Simulation summary

Q: What does PET-OMat-S (machine-learned potential) give for rhombohedral Mg2AsF [R-3m, No. 166] (at p = 10 GPa)?
A: The volume is 15 Å³ per atom.

Task: estimate the DFT-LDA result for orthorhombic intermetallic Ag2CuSn [Pmm2, No. 25].
Answer: volume 16 Å³ per atom

Task: estimate the DFT (PBE) result for Hf2ZrNbN4 [P2/m] (+2.4% biaxial strain in the (001) plane).
Answer: volume 12 Å³ per atom

Q: What does DFT (PBE) give for tetragonal HfSe2 (hafnium diselenide) [P42/nmc, No. 137]?
A: The volume is 24 Å³ per atom.

Q: What does DFT (PBE) give for orthorhombic HfNiGe2 (hafnium nickel germanide) [Pmc21, No. 26] (+0.5% equibiaxial strain in (001))?
A: The volume is 17 Å³ per atom.

Task: estimate the PBE+D3(BJ) result for WSe3 [P4/mbm] (-1.5% biaxial strain in the (001) plane).
Answer: volume 33 Å³ per atom

Q: What does MACE-MPA-0 (machine-learned potential) give for cubic intermetallic PdPt [Fd-3m, No. 227]?
A: The volume is 15 Å³ per atom.

Task: estimate the PBE+D3(BJ) result for orthorhombic ordered Hg0.5Zn1.5SnO3 [Pmm2, No. 25] (at p = 6 GPa).
Answer: volume 13 Å³ per atom